First-principles data

compound  system  method  remark  ²⁹Si isotropic hf coupling (Axx + Ayy + Azz)/3 [MHz]  anisotropic ²⁹Si hyperfine constant b (A∥ = a + 2b) [MHz]
diamond cubic Si  substitutional indium atom adjacent to a substitutional zinc atom, charge 0, spin 1/2, about Cs symmetry, nucleus: Si with 3 Si at 2.32 to 2.36 Å and 1 In at 2.54 Å, 4.56 Å from the atom with the most spin, mean of 2 alike  DD-PBE0 on HSE06 geometries  the cell is far too small for this state; the isotropic part lacks core polarization  -5.89  -5.76